DFT results

When a neutral osmium monovacancy in beta-pyrochlore CsOs₂O₆ (36-atom supercell, elemental reference states) is calculated with r2SCAN meta-GGA (remark: doubtful: it includes the strain energy of another functional's geometry), the ΔEf is 4.2 eV.

When a neutral tantalum monovacancy in trigonal Mo1 P3 Ta1 W1 [#156] (24-atom supercell, elemental reference states) is calculated with optB88-vdW (remark: doubtful: it includes the strain energy of another functional's geometry), the ΔEf is 2.3 eV.

We ran DFT-LDA on a neutral indium monovacancy (site 1 of 2) in trigonal ordered In₀.₅Ga₀.₂₅Al₀.₂₅N [#156] (32-atom supercell, elemental reference states) (remark: doubtful: it includes the strain energy of another functional's geometry) and found that its ΔEf is 6.9 eV.

When a neutral Tl vacancy in rock-salt TlCl [Fm-3m] (32-atom cell, Tl-rich) is calculated with r2SCAN meta-GGA (remark: doubtful), the ΔEf is 2.3 eV.

We ran DFT (PBE) on a neutral Mg vacancy (site 2 of 2) in CaMg3H8 [Immm] (24-atom cell, from the pure elements) (remark: doubtful: it includes the strain energy of another functional's geometry) and found that its ΔEf is 2.9 eV.

When a neutral arsenic monovacancy in monoclinic ordered NbAs₀.₂₅P₀.₇₅ [#5] (32-atom supercell, elemental reference states) is calculated with DFT (PBE), the ΔEf is 3.6 eV.

We ran SevenNet-l3i5+D3(BJ) (machine-learned potential) on a neutral Al vacancy (site 3 of 4) in GaAl4P5 [Cm] (30-atom cell, from the pure elements) and found that its ΔEf is 3.9 eV.

We ran PBE+D3(BJ) on a neutral selenium monovacancy (site 2 of 3) in hexagonal ordered MoS₀.₅Se₁.₅ [#187] (36-atom supercell, elemental reference states) and found that its ΔEf is 2.9 eV.

We ran vdW-DF2 on a neutral Ge vacancy (site 1 of 3) in SiGe3S4Se4 [P1] (36-atom cell, from the pure elements) (remark: doubtful: it includes the strain energy of another functional's geometry) and found that its ΔEf is 1.7 eV.

We ran DFT-LDA on a neutral selenium monovacancy in tetragonal Se2 Sr1 [#140] (Se-rich limit, 24-atom supercell) and found that its ΔEf is 1.0 eV.

When a neutral rhodium monovacancy in hexagonal Li1 Rh1 [#187] (Li-rich limit, 36-atom supercell) is calculated with PET-MAD-S 1.6 (machine-learned potential), the ΔEf is 1.4 eV.

We ran DFT (PBEsol) on a neutral tellurium monovacancy (next to 4 Cd and 2 Sn) in tetragonal Cd1 Pb2 Sn3 Te6 [#123] (24-atom supercell, elemental reference states) and found that its ΔEf is 2.1 eV.

We ran DFT (PBEsol) on a neutral titanium antisite on the ruthenium site in cubic Nb1 Ru2 Ti1 [#225] (32-atom supercell, elemental reference states) and found that its ΔEf is -0.3 eV.

When a neutral indium antisite on the aluminum site (site 1 of 2) in orthorhombic Al2 In1 N3 [#36] (24-atom supercell, elemental reference states) is calculated with PET-OMat-S+D3(BJ) (machine-learned potential), the ΔEf is 3.4 eV.

We ran AM05 on a neutral Cu interstitial in Pt2CuAl6 [P-3m1] (36-atom cell, from the pure elements) (remark: doubtful: it includes the strain energy of another functional's geometry) and found that its ΔEf is -0.5 eV.

When a neutral phosphorus monovacancy (next to 3 Al and 1 In) in trigonal Al2 As1 In1 P2 [#156] (24-atom supercell, elemental reference states) is calculated with r2SCAN meta-GGA (remark: doubtful: it includes the strain energy of another functional's geometry), the ΔEf is 3.9 eV.

When a neutral zinc monovacancy in cubic zinc oxide (ZnO) [#216] (O-rich limit, 32-atom supercell) is calculated with DFT-LDA (remark: doubtful: it includes the strain energy of another functional's geometry), the ΔEf is 2.9 eV.

When the neutral silicon self-interstitial in trigonal Cu4 Si2 Zr3 [#157] (27-atom supercell, elemental reference states) is calculated with DFT (PBE) (remark: doubtful: it includes the strain energy of another functional's geometry), the ΔEf is 2.9 eV.

When a neutral Ti vacancy in HfZrTiN3 [P3m1] (24-atom cell, from the pure elements) is calculated with DFT (PBE) (remark: doubtful: it includes the strain energy of another functional's geometry), the ΔEf is 3.1 eV.

When the neutral oxygen interstitial in monoclinic potassium tetrachloroferrate(III) (KFeCl₄) [#14] (24-atom supercell, elemental reference states) is calculated with DFT-LDA (remark: doubtful: it includes the strain energy of another functional's geometry), the ΔEf is 0.1 eV.

We ran SevenNet-l3i5 (machine-learned potential) on the neutral fluorine interstitial in rhombohedral Ge1 Mg2 O6 Ti1 [#146] (40-atom supercell, elemental reference states) and found that its ΔEf is 0.5 eV.

We ran MACE-MPA-0 (machine-learned potential) on a neutral niobium antisite on the indium site in niobium indium carbide MAX phase [#194] (32-atom supercell, elemental reference states) and found that its ΔEf is 0.6 eV.

We ran DFT-LDA on a neutral Ga interstitial in Ga2SbAs [Pmm2] (24-atom cell, from the pure elements) (remark: doubtful) and found that its ΔEf is 1.9 eV.

We ran MACE-MPA-0 (machine-learned potential) on a neutral indium monovacancy in a sheet of ordered In₀.₅Ga₀.₅S (36-atom supercell, elemental reference states) and found that its ΔEf is 2.5 eV.